With HSE06, we obtain for diffusion of interstitial Fe in hexagonal lanthanum oxide (charge state +1, unpaired electrons: 3) (remark: this method missed its lab check) a hopping barrier within the (0 0 1) plane of 0.77 eV.
Calculations on Ca vacancy diffusion in fluorite-type calcium fluoride (charge state -2) with RPA+ on HSE06's orbitals (remark: not checked against measurements) yield a 1NN hop barrier (d = 3.85 Å) of 2.29 eV.
With HSE06, we obtain for diffusion of N-site P via N vacancies in gallium nitride (GaN) (charge state +1) a 3D migration barrier of 4.54 eV and a highest saddle-point energy for solute jumps of 3.78 eV.
Calculations on diffusion of interstitial Ge in 3C-silicon carbide (charge state 0) with r2SCAN (remark: this method missed its lab check) yield a 3D migration barrier of 1.79 eV.
Calculations on diffusion of interstitial Si in zincblende boron nitride (charge state 0) with RPA+ on r2SCAN's orbitals (remark: At the highest saddle the closed shell isn't the lowest electronic state; r2SCAN's gap at that k-point is only 0.39 eV in one structure, and the RPA is unsure at small gaps; this method missed its lab check) yield a 3D migration barrier of 5.95 eV.
Calculations on diffusion of interstitial Fe in α-quartz silica (charge state +1, unpaired electrons: 3) with CCSD(T) embedded in RPA+ (remark: The program warned of embedding_open_shell_cut; this method missed its lab check) yield a migration barrier along [0 0 1] of 0.20 eV.
Calculations on diffusion of O-site S via O vacancies in β-gallium oxide (charge state +2) with RPA+ on HSE06's orbitals (remark: this method missed its lab check) yield a migration barrier along [0 1 0] of 2.11 eV.
Calculations on diffusion of interstitial Hf in ordered zincblende SiGe (charge state +1, unpaired electrons: 3) with r2SCAN (remark: If the spin changes on the way, to 1 unpaired electrons, the barrier in r2SCAN could be as low as 1.88 eV; If the spin changes on the way, to 1 unpaired electrons, the barrier in HSE06 could be as low as 1.95 eV) yield a 3D migration barrier of 2.15 eV.
Calculations on Br migration by the interstitial mechanism in Al2O3 (C2/m) (θ-phase, charge +1) with HSE06 yield a migration barrier along [0 1 0] of 0.34 eV.
Calculations on Cl vacancy diffusion in potassium chloride (KCl) (charge state +1) with r2SCAN yield a 1NN hop barrier (d = 4.45 Å) of 0.69 eV.
Calculations on diffusion of interstitial Pt in gallium arsenide (GaAs) (charge state 0) with RPA+ on HSE06's orbitals yield a 3D migration barrier of 0.55 eV.
Calculations on diffusion of interstitial Ti in zircon-type hafnium silicate (charge state +4) with HSE06 (remark: r2SCAN's barrier changed by +0.55 eV from the smaller supercell to the larger, so it may not be converged in the cell's size; this method missed its lab check) yield a migration barrier along [0 0 1] of 1.20 eV.
Calculations on Co migration by the interstitial mechanism in MoS2 (bulk 2H, charge +1, unpaired electrons: 2) with RPA+ on HSE06's orbitals (remark: The program warned of gap_may_close; this method missed its lab check) yield a hopping barrier within the (0 0 1) plane of 0.39 eV.
Calculations on diffusion of interstitial N in magnesium oxide (MgO) (charge state -1) with r2SCAN (remark: this method missed its lab check) yield a 3D migration barrier of 1.26 eV.
With RPA+ on r2SCAN's orbitals, we obtain for diffusion of interstitial vanadium in bixbyite indium oxide (charge state +5) (remark: this method missed its lab check) a 3D migration barrier of 1.59 eV.
Calculations on diffusion of interstitial S in gallium antimonide (GaSb) (charge state 0) with HSE06 (remark: The final single points moved r2SCAN's barrier by -0.23 eV, so it depends on the k-points, or on which electronic state a run finds) yield a 3D migration barrier of 0.87 eV.
Calculations on O vacancy diffusion in rutile germanium dioxide (charge state +2) with RPA+ on HSE06's orbitals (remark: not checked against measurements) yield a 1NN hop barrier (d = 2.42 Å) of 0.63 eV.
With HSE06, we obtain for diffusion of Sn-site La via Sn vacancies in rutile tin dioxide (charge state -5) (remark: The guest and the vacancy have formal charges of one sign, so they may repel, and be kept together only by the definition; this method missed its lab check) a migration barrier along [0 0 1] of 3.52 eV.
Calculations on diffusion of interstitial H in bixbyite yttrium oxide (charge state +1) with r2SCAN yield a 3D migration barrier of 0.93 eV.
With r2SCAN, we obtain for Sn migration by the interstitial mechanism in HfO2 (P21/c) (monoclinic, charge 0) a migration barrier along [1 0 1] of 2.16 eV and a three-dimensional diffusion barrier (upper limit) of 2.59 eV.
Calculations on B vacancy diffusion in tetragonal niobium ruthenium gallium boride Nb2Ru5GaB2 (P4/mbm) (path: the easiest) with r2SCAN on a learned potential's paths yield a migration barrier of 3.59 eV.
With r2SCAN, we obtain for Ni migration by the interstitial mechanism in ZnSe (zinc-blende, charge 0) (remark: this method missed its lab check) a 3D migration barrier of 0.49 eV.
With RPA+ on r2SCAN's orbitals, we obtain for diffusion of interstitial N in anatase titanium dioxide (charge state -1) (remark: this method missed its lab check) a hopping barrier within the (0 0 1) plane of 1.97 eV.
With HSE06, we obtain for diffusion of interstitial Ni in rhombohedral lanthanum aluminate (charge state +2) (remark: At the highest saddle the closed shell isn't the lowest electronic state; If the spin changes on the way, to 2 unpaired electrons, the barrier in r2SCAN could be as low as 2.36 eV; If the spin changes on the way, to 2 unpaired electrons, the barrier in HSE06 could be as low as 2.08 eV) a migration barrier along [1 2 -1] of 2.97 eV.
With HSE06, we obtain for diffusion of interstitial Ni in zircon-type ZrSiO4 (charge state 0) a migration barrier along [0 0 1] of 0.04 eV.
Calculations on diffusion of interstitial Mo in germanium (Ge) (charge state 0) with RPA+ on r2SCAN's orbitals (remark: At the highest saddle the closed shell isn't the lowest electronic state; If the spin changes on the way, to 2 unpaired electrons, the barrier in r2SCAN in the smaller cell could be as low as 0.80 eV; If the spin changes on the way, to 4 unpaired electrons, the barrier in r2SCAN could be as low as 0.80 eV; If the spin changes on the way, to 4 unpaired electrons, the barrier in HSE06 could be as low as 0.87 eV; r2SCAN's gap at that k-point is only 0.19 eV in one structure, and the RPA is unsure at small gaps) yield a 3D migration barrier of 1.30 eV.
Calculations on diffusion of interstitial Cl in tetragonal strontium titanate (charge state -1) with RPA+ on r2SCAN's orbitals (remark: this method missed its lab check) yield a 3D migration barrier of 1.68 eV.
Calculations on diffusion of interstitial Al in β-silicon nitride (charge state +1) with HSE06 yield a migration barrier along [0 0 1] of 0.41 eV.
Calculations on diffusion of interstitial F in aluminum arsenide (AlAs) (charge state -1) with CCSD(T) embedded in RPA+ (remark: not checked against measurements) yield a 3D migration barrier of 1.38 eV.
Calculations on N vacancy diffusion in orthorhombic gallium aluminum nitride GaAlN2 (Pmc2_1) (ion charge: -3, path: the easiest) with HSE06 on a learned potential's paths yield a migration barrier of 2.81 eV.
With HSE06 on a learned potential's paths, we obtain for O vacancy diffusion in triclinic hafnium zirconium oxide Hf7ZrO16 (P1) (ion charge: -2, path: the easiest) a migration barrier of 0.64 eV.
With r2SCAN on a learned potential's paths, we obtain for O vacancy diffusion in triclinic hafnium titanium oxide HfTi3O8 (P-1) (ion charge: -2, path: the easiest) a migration barrier of 0.81 eV.